DFT results

Compound	Space group	System	Method	Remark	Result
*SiH3CH2CHCH2 → *CH2CHCH2 + *SiH3 on the Si-terminated (111) facet of CoSi2	-	-	r²SCAN+rVV10//rev-vdW-DF2	the same calculation in rev-vdW-DF2 missed its lab check	activation barrier from the adsorbed reactant 1.29 eV; energy of the transition state relative to the gas-phase reactant 0.30 eV
gaseous AlCl2(OPh)	-	name: dichloro(phenoxo)aluminium	ωB97M-V//ωB97X-D3(BJ)	-	change in the cation's energy on relaxing from the neutral's geometry -0.36 eV
Gd,Si-codoped polar orthorhombic (Pca2_1) Hf0.5Zr0.5O2 with Gd on 6.25% and Si on 3.12% of the cation sites and compensating vacancies on 1.56% of the O sites	-	zero stress, single Zr15Hf14Gd2SiO63 SQS cell, homogeneous polarization switching with polar and spacer layers interchanged	HSE06 on r²SCAN+rVV10 geometries	not checked against measurements; includes an atom's hop to another site	switching barrier 29.8 meV per formula unit
amorphous Ga-Zn-O with Ga:Zn = 5:1	-	Ga atom (bonded to 5 O; 2.65 Å from the defect) at interstitial H (charge -1; as a hydroxyl; nearest metals Ga at 2.5 Å, Ga at 2.6 Å, Ga at 2.6 Å, Ga at 2.7 Å and Ga at 2.8 Å)	LAK on r²SCAN geometries	such values missed their lab check; a learned potential made the glass; metals trap two of the electrons, and in HSE06 such forms are almost never as stable as charge +1	quadrupole coupling C_Q of ⁷¹Ga 19.1 MHz
gaseous Mo(vinyl)F5⁻	-	doublet, anion of: pentafluoro(vinyl)molybdenum	ωB97X-D3(BJ)	-	Hirshfeld charge on the Mo atom 0.85 e; Hirshfeld charge on the vinyl ligand -0.34 e; least positive Hirshfeld charge on one F atom -0.36 e; most positive Hirshfeld charge on one F atom -0.25 e; Hirshfeld spin population on the Mo atom 0.79; Hirshfeld spin population on the vinyl ligand 0.05
B-Ta2O5	C2/c	Gd on Ta's site	DD-RSH-CAM	-	distance from the Gd atom to its nearest neighbour, O (charge 0) 2.11 Å; displacement of the Gd atom from the lattice site (charge 0) 0.40 Å; distance from the Gd atom to its nearest neighbour, O (charge -1) 2.14 Å; displacement of the Gd atom from the lattice site (charge -1) 0.21 Å; distance from the Gd atom to its nearest neighbour, O (charge -2) 2.13 Å; displacement of the Gd atom from the lattice site (charge -2) 0.15 Å
amorphous SiO2 with 4.1 F per nm²	-	reaction RuO4 → RuO4 (which only trades O with the surface, and is left with no bond to it), 1.45 nm² cell	rev-vdW-DF2//r²SCAN+rVV10	r2SCAN+rVV10 missed its lab check on barriers; one patch of a glass that a learned potential made; the slab has a lower form	activation barrier (from the adsorbed state) 2.28 eV; transition-state energy (relative to the separated reactants) 1.88 eV
H interstitial in amorphous In-Zn-O (In:Zn = 2:1)	-	sample average	DD-PBE0	a learned potential made the glass; the activation energy is too high, to judge by measurements	long-range migration barrier from the deepest site (charge +1) 1.39 eV
amorphous In-Ga-Zn oxide (In:Ga:Zn = 3:1:1)	-	Ga atom (bonded to 4 O; 3.78 Å from the defect) at interstitial H (charge -1; as a hydroxyl; nearest metals Ga at 2.5 Å, In at 2.7 Å, In at 3.0 Å, In at 3.0 Å and In at 3.3 Å)	DFT (r2SCAN)	such values missed their lab check; a learned potential made the glass; it may ionize in a larger cell; metals trap two of the electrons, and in HSE06 such forms are almost never as stable as charge +1; includes a lasting rearrangement of the glass; the sign means little, as η is near 1	quadrupole coupling C_Q of ⁷¹Ga -23.6 MHz; field-gradient asymmetry η 0.94
c-Si	-	Y_Si, minimum-energy configuration at every charge state	HSEsol	-	relaxation volume (charge +1, Fermi level at the valence band top) 9.2 Å³; relaxation volume (charge +1, Fermi level at the conduction band bottom) 6.5 Å³; slope of the formation energy with tensile biaxial strain in the (001) plane (charge +1, Fermi level at the valence band top, minimum over orientations) -141 meV/%; slope of the formation energy with tensile biaxial strain in the (001) plane (charge +1, Fermi level at the valence band top, maximum over orientations) -37 meV/%; slope of the formation energy with tensile strain under uniaxial stress along [110] (charge +1, Fermi level at the valence band top, minimum over orientations) -91 meV/%; slope of the formation energy with tensile strain under uniaxial stress along [110] (charge +1, Fermi level at the valence band top, maximum over orientations) -17 meV/%
reaction Cu(Me-amd)* → Cu(CH3NC(CH3)NCH2)* + H* on Cu(111)	-	Me-amd: N,N'-dimethylacetamidinate	rev-vdW-DF2	-	C-H distance in the transition state (breaking bond) 1.79 Å; magnitude of the transition state's imaginary frequency (rigid slab) 781 cm-1; net Bader charge on the adsorbate in the transition state -0.20 e; zero-point correction to the forward barrier -0.21 eV
non-crystalline Al2O3 with 7.2 F atoms per square nanometre	-	reaction Al(PMe3)* + 3 F* → Al vacancy + AlF3(PMe3)(g) at a top Al atom (originally bonded to 2 O and 2 F), 1.11 nm² surface cell	HSE06-D3(BJ)//r²SCAN+rVV10	not checked against measurements; one patch of a glass that a learned potential made; the surface is metastable, as it has a lower form	desorption energy of the etch product 3.34 eV
polar orthorhombic (Pca21) ZrO2 with Sr on 3.12% of the cation sites and compensating vacancies on 1.56% of the O sites	-	(001) film at -2% biaxial strain, one quasi-random Zr31SrO63 cell	DFT-LDA	not checked against measurements	lattice constant a 5.118 Å; lattice constant b 4.921 Å; lattice constant c 5.128 Å
amorphous In-Zn-O with In:Zn = 1:3	-	O atom (bonded to 3 In and 1 Zn; 3.74 Å from the defect) at an O vacancy holding two H (charge +2; as one H on metal and a hydroxyl; the missing O was bonded to 3 In and 1 Zn; nearest metals Zn at 2.1 Å, In at 2.1 Å, In at 2.2 Å, In at 2.7 Å and Zn at 2.8 Å)	DFT (r2SCAN)	not checked against measurements; a learned potential made the glass; without the cell's charged background, about 0.2 eV higher per unit of positive charge; with the core hole its sign may differ	initial-state O 1s binding-energy shift (relative to its element's mean in the defect-free film) -0.21 eV; initial-state O 1s binding-energy shift (relative to the same atom without the defect) -0.12 eV
HfO2:Sn (polar orthorhombic, Pca2_1) with Sn on 3.12% of cation sites and 1.56% of O sites vacant, the vacancies uncompensated	-	zero stress, one Hf31SnO63 SQS supercell, coherent switching, oxygen moving across the cation planes, Pbcm pathway	DFT-LDA	not checked against measurements	switching barrier 154.3 meV per formula unit; energy of the reversed state relative to the start, with the dopants left in place -0.1 meV per formula unit; spontaneous polarization (half the charge switched along c) 66.7 μC/cm²
uncovered, distorted (100) face of TaN in its cubic phase	-	O atom (in C5H7O; bonded to C, and to Ta of the surface) of reacted acetylacetone (enol) (split into C5H7O (on Ta) and OH (on Ta)), at a coverage of 0.65/nm²	r²SCAN ΔSCF on r²SCAN+rVV10 geometries	its lab check passed, but had no case like this; the thin slab distorts; the surface is metastable, as it has a lower form; the slab is probably too thin, so it may be 0.4 eV off; other products may be lower	core-level O 1s binding energy (from the Fermi level, calibrated to one measured line) 531.54 eV
β-Si3N4(0001) (NH2: 6.0 nm⁻², NH: 6.0 nm⁻²)	-	band of the antisymmetric Si-H stretch of SiH2 bonded to I and N (one mode per cell) at the reacting site after the step N-H* + SiH2I2 → N-SiH2I* + HI, cell area 1.5 nm²	r²SCAN+rVV10	such values missed their lab check in r2SCAN+rVV10; the product may have lower forms	harmonic wavenumber 2238 cm-1; anharmonic wavenumber (Morse estimate) 2161 cm-1; harmonic wavenumber with D in place of H 1618 cm-1
reaction MoCp(CO)2(NO)* → Mo(CO)2(NO)* + (Cp)* on Mo(110) precovered with 1.7 (Cp) per nm²	-	surface cell area 1.75 nm²	rev-vdW-DF2	this method missed its lab check on clean surfaces' barriers; an adsorbed state may be short-lived; it may split as it lands; the barrier may be too high, as the path starts above the reactants' lowest state	activation barrier from the adsorbed reactant 2.92 eV
Bi impurity at the Σ7 (321)[-111] symmetric tilt grain boundary of face-centered cubic Al	-	solute coverage of one atom per 1.19 nm²	DFT (r2SCAN)	this method missed its lab check	segregation energy from a substitutional site in bulk Al (negative if bound) (most stable site) -1.29 eV
a free-standing (101) film of 6 cation layers cut from tetragonal (P42/nmc) HfO2	-	indexed on a 3.6 × 3.6 × 5.2 Å cell, bare, doped with 1 Al for Hf and 1 interstitial H per 45 Å² cell, dopants in the middle layers	r²SCAN on r²SCAN+rVV10 geometries	not checked against measurements; the doped film is only metastable	solution energy (taking up corundum and H2O and giving off monoclinic HfO2) 1.074 eV per Al; magnitude of the change on doping in the vacuum-level step 0.03 eV
Cu2O(100) with 5.6 bridging OH per nm² (a model of copper's native oxide)	-	reaction O-H* + CoCp(CO)2 → O-Co(CO)2* + CpH (CoCp(CO)2 = dicarbonyl(cyclopentadienyl)cobalt), 1.43 nm² cell, gas at 10 Pa	transition-state theory on HSE06-D3(BJ)//r²SCAN+rVV10	r2SCAN+rVV10 missed its lab check on sticking probabilities; a structure isn't fully relaxed; its electronic state is in doubt; with estimated vibrations	log10 of the net rate per site in s⁻¹, ignoring competing reactions (150 °C) -13.1; log10 of the net rate per site in s⁻¹, ignoring competing reactions (250 °C) -10.8; log10 of the net rate per site in s⁻¹, ignoring competing reactions (350 °C) -9.3; log10 of the net rate per site in s⁻¹, ignoring competing reactions (450 °C) -8.1
gas-phase dissociative ionization e⁻ + SnMeI → SnMe⁺ + I + 2 e⁻	-	-	ωB97M-V//ωB97X-D3(BJ)	not checked against measurements	thermochemical threshold energy at 0 K 9.43 eV
clean monoclinic HfO2(-111) substrate after HBr adsorption	-	adsorbed as the whole molecule, 0.76 per square nanometre	r²SCAN+rVV10	at best metastable, as a reacted form is lower in r2SCAN+rVV10	deformation energy of the surface 0.04 eV; deformation energy of the adsorbate 0.00 eV; interaction energy of the deformed adsorbate and surface -0.54 eV; nonlocal dispersion term of the adsorption energy -0.17 eV; zero-point energy change on adsorption 0.04 eV; highest harmonic wavenumber of the adsorbate 2593 cm-1
gas-phase reaction Co(MeCp)(CO)2 + NH3 → Co(NH2)(CO)2 + MeCpH	-	-	transition-state theory on CCSD(T)//PBE0-D3(BJ)	not checked against measurements; the saddle lies below the separated products; a ground state's spin is unsure; a large T1 diagnostic; the products need a change of spin; the barrier from the reactants' complex may be much higher	log10 of the rate per molecule in s⁻¹ under 100 Pa of the co-reactant (200 °C) -19.6; log10 of the rate per molecule in s⁻¹ under 100 Pa of the co-reactant (300 °C) -15.7; log10 of the rate per molecule in s⁻¹ under 100 Pa of the co-reactant (400 °C) -13.0